DFT results

Crystal, Symmetry, Case, Functional, Computed electronic band gap [eV]
MgO3V, Cmcm, -3% biaxial strain in the (010) plane, rSCAN, 1.82
As3B2Ga, P63mc, +1% biaxial strain in the (0001) plane, DFT-HSE06, 0.70